{"compound": "BaIrIn4", "space_group": "Pmma", "system": "r2SCAN structure, axes b < c < a", "method": "r2SCAN+SOC", "average carrier speed at the Fermi level [×10⁵ m/s]": 6.01}